First-principles data

Q: What does optB88-vdW//rev-vdW-DF2 give for the reaction CH2ICHO* → CH2ICH* + O* on Ru(0001) (remark: the same calculation in rev-vdW-DF2 missed its lab check; further bonds break past the saddle)?
A: The forward activation barrier from the adsorbed reactant is 1.42 eV and the ETS relative to the gas-phase reactant is -0.63 eV.

Task: estimate the RPBE//rev-vdW-DF2 result for the formation of adsorbed atomic Al and adsorbed N(CH3)2 from Al(N(CH3)2)* on Mo(321).
Answer: forward activation barrier from the adsorbed reactant 0.49 eV

Q: What does r2SCAN+rVV10//rev-vdW-DF2 give for the C–O cleavage step CO(ad) → C(ad) + O(ad) on Ir(211) initially covered with 3.7 × 10¹⁴ O atoms per cm² (surface cell area 1.09 nm²) (remark: the same calculation in rev-vdW-DF2 missed its lab check on clean surfaces' barriers)?
A: The forward activation barrier from the adsorbed reactant is 2.70 eV, the reverse reaction barrier with respect to separately adsorbed products is 0.78 eV, the ETS relative to the gas-phase reactant is 0.43 eV and the TS energy shift, covered minus clean surface, gas-referenced is 1.04 eV.

Task: estimate the r2SCAN+rVV10//rev-vdW-DF2 result for the reaction PO* → O* + P* on Rh(111) (remark: the same calculation in rev-vdW-DF2 missed its lab check; the slab's lower magnetic state isn't used).
Answer: forward activation barrier from the adsorbed reactant 1.47 eV

Task: estimate the optB88-vdW//rev-vdW-DF2 result for the dissociation step *CH3NCH(O)O → *CH3N + *HCOO on the (111) facet of Cu (remark: the same calculation in rev-vdW-DF2 missed its lab check).
Answer: forward activation barrier from the adsorbed reactant 0.40 eV

Q: What does RPBE//rev-vdW-DF2 give for the adsorbed-state conversion of Ti(NH)Br2 into Ti(HBr)NBr on (100)-oriented TiN with nitrogen/titanium surface termination?
A: The forward activation barrier from the adsorbed reactant is 2.95 eV.